Computed values

Formula, System, Theory, Remark, Initial-state contribution to the O 1s binding energy shift from the average over O atoms in the defect-free film [eV], Initial-state ΔBE(O 1s) vs. the same atom without the defect [eV]
amorphous InGaZnO4, "O atom (neighbours Ga at 1.85 Å (which has 5 O), In at 2.18 Å (6 O), In at 2.27 Å (6 O), In at 2.45 Å (4 O); 2.81 Å from the defect) at interstitial H (charge -1; as H on metal; nearest metals In at 1.8 Å, Zn at 2.0 Å, Ga at 2.9 Å, Ga at 3.0 Å and Ga at 3.2 Å)", r2SCAN, "not checked against measurements; a learned potential made the glass; usually not the lowest form at this charge; includes a lasting rearrangement of the glass; without the cell's charged background, about 0.2 eV higher per unit of positive charge; with the core hole its sign may differ", 0.20, 0.28